Simulation summary

Q: What does r2SCAN+D3(BJ)-ATM give for a neutral Mo monovacancy (site 4 of 4) in Mo15Nb (Pm-3m) (32-atom cell, Nb-rich)?
A: The ΔEf is 3.26 eV.

Task: estimate the PET-OMAD-S (machine-learned potential) result for Ti3WRu2 (P4/mmm).
Answer: ΔEf -0.49 eV per atom

Task: estimate the HSE06 result for AlHf2 (P6_3/mmc).
Answer: average DOS within approximately ±0.4 eV of the Fermi level 0.654 states/eV per atom, shear modulus (VRH average) 67.60 GPa, VRH Young's modulus 170.2 GPa, stiffness matrix element C11 208.9 GPa, stiffness matrix element C12 106.3 GPa and stiffness matrix element C13 51.11 GPa

Q: What does PBEsol give for TaYN2O (Pmc2_1)?
A: The relative permittivity εr (electronic contribution, averaged over directions) is 7.411 and the directionally averaged long-wavelength refractive index is 2.722.

Q: What does PBEsol+DMFT give for a (110)-oriented Pt4Co5 surface (I4/mmm) (11.1 Å film)?
A: The largest long-lived d-shell local moment in the paramagnetic state is 1.682 μB, the max. d-shell μ_inst is 1.937 μB and the quasi-particle mass in units of the bare band mass is 3.698.

Task: estimate the PBEsol result for the (100) surface of Sr2CuO2ClI (I4mm) (4.0 Å film).
Answer: work function 5.24 eV

Q: What does r2SCAN+D3(BJ) give for a (100)-oriented GaIn2As3 surface (Cmc2_1) (4.1 Å film)?
A: The electron affinity χ is 3.40 eV.

Q: What does r2SCAN+SOC give for a (100)-oriented Pd2Mo surface (Cmcm) (12.3 Å film)?
A: The work function is 4.98 eV.

Q: What does r2SCAN+SOC give for a neutral Zr monovacancy (site 2 of 2) in Zr3Hf4C7 (R-3m) (42-atom cell, from the pure elements) (remark: doubtful: it includes the strain energy of another functional's geometry)?
A: The ΔEf is 9.77 eV.

Task: estimate the HSE06 result for Zr5Sb3As (P63/mcm).
Answer: average DOS within approximately ±0.4 eV of the Fermi level 0.445 states/eV per atom

Task: estimate the r2SCAN+rVV10 result for a (001)-oriented β-Cu4Ti surface (19.2 Å film).
Answer: average DOS within approximately ±0.2 eV of the Fermi level 0.482 states/eV per atom

Task: estimate the PBEsol result for a (100)-oriented double perovskite OsCuSr2O6 surface (5.3 Å film).
Answer: net magnetization 0.10 μB/atom

Q: What does PBEsol give for a neutral Nb monovacancy (next to 1 Ge, 7 Mo and 6 Nb) in Mo5Nb6Ge (C2/m) (24-atom cell)?
A: The average DOS within approximately ±0.4 eV of the Fermi level is 0.765 states/eV per atom.

Q: What does r2SCAN+rVV10 give for As at the Se position in Pb3S2Se (C2/c) (1 in 6) (remark: doubtful)?
A: The substitution energy is 1.48 eV.

Task: estimate the SCAN result for S substituting for C in Hf2Ti2CN3 (P4/mmm) (1 in 4) (remark: doubtful: it includes the strain energy of another functional's geometry).
Answer: substitution energy 0.45 eV

Task: estimate the r2SCAN+SOC result for Ir2Mg2Si (P4/mbm).
Answer: volume per atom 16.2 Å3/atom

Q: What does PBEsol give for Pb substituting for Ge (4-fold site) in Ca2PtGe2 (C2/m) (1 in 12)?
A: The average DOS within approximately ±0.4 eV of the Fermi level is 0.431 states/eV per atom.

Q: What does SOGGA give for Zr at the Hf position in ordered HfAs0.5P0.5 (R-3m) (1 in 32)?
A: The average DOS within approximately ±0.4 eV of the Fermi level is 0.389 states/eV per atom.

Task: estimate the rVV10 result for I substituting for Te in TaSiTe (P4/nmm) (1 in 8).
Answer: average DOS within approximately ±0.4 eV of the Fermi level 0.475 states/eV per atom

Q: What does r2SCAN give for the (11-20) surface of ZrAgAl (P-6m2) (11.2 Å film)?
A: The calculated energy band gap is 0.00 eV.

Task: estimate the r2SCAN+rVV10 result for a neutral Se-on-Te antisite in TiPtSe3Te (P3m1) (24-atom cell).
Answer: average DOS within approximately ±0.4 eV of the Fermi level 0.389 states/eV per atom

Task: estimate the r2SCAN result for Fe at the Ga position (site 2 of 3) in AlGa3In3As7 (Cm) (1 in 9).
Answer: net spin magnetic moment per cell 5 μB and largest atomic spin magnetic moment 3.601 μB

Task: estimate the r2SCAN result for a neutral P vacancy (site 7 of 7) in GaAl7P7As (Cm) (32-atom cell).
Answer: mean outward NN displacement Δr around the defect -0.146 Å and maximum host-atom displacement 0.380 Å

Task: estimate the PET-MAD-S 1.6 (machine-learned potential) result for P substituting for C in Ti2C (R-3m) (1 in 12).
Answer: substitution energy 0.89 eV